ZrTiSi2 in P21/m, (010) surface, 7.4 Å film / PET-MAD-S 1.6 (machine-learned potential) / E_surf: 1.98 J m-2